Computed values

r2SCAN predicts that SrMgZnAl2 (space group Imm2) has a mean Bader charge (Sr) of 1.33 e, a mean Bader charge (Mg) of 1.40 e, a mean Bader charge (Zn) of -1.54 e and a mean Bader charge (Al) of -0.60 e.

r2SCAN predicts that SrRuAgP (space group P4/nmm) has an interband ε2 (0.5 eV) of 27, an interband ε2 (0.75 eV) of 27, an interband ε2 (1 eV) of 19, an interband ε2 (1.25 eV) of 16, an interband ε2 (1.5 eV) of 12 and an interband ε2 (2 eV) of 12.

r2SCAN predicts that La2Zn (space group Pnma) has an interband ε2 (0.5 eV) of 93, an interband ε2 (0.75 eV) of 75, an interband ε2 (1 eV) of 51, an interband ε2 (1.25 eV) of 43, an interband ε2 (1.5 eV) of 36 and an interband ε2 (2 eV) of 26.

r²SCAN+rVV10 gives C12H18N2O4 (space group P-1) a formation energy of -0.29 eV per atom.